α-cristobalite SiO2(101) with 4.9 single silanols per nm², C atom (in a molecule with no bond to the surface; bonded to 3 H and O) of intact adsorbed SiMe3(OMe), coverage 0.61 per nm² by PBEsol ΔSCF on r2SCAN+rVV10 geometries (remark: its lab check passed, but had no case like this) -> BE(C 1s) relative to E$_{vac}$ of the surface prior to adsorption (single-line experimental calibration) 291.96 eV
(0001) face of ruthenium with 25% of its hcp hollows filled by oxygen in a 2×2 superstructure, C atom (in C6H5S; bonded to H and 2 C, and to O of the surface) of reacted PhSH (split into C6H5S (on O and Ru) and H (on Ru)), adsorbate coverage of 0.99 per nm² by RPBE ΔSCF on r2SCAN+rVV10 geometries (remark: its lab check passed, but had no case like this; other products may be lower) -> C 1s BE (vs. E$_{F}$, one-point calibration to experiment) 285.61 eV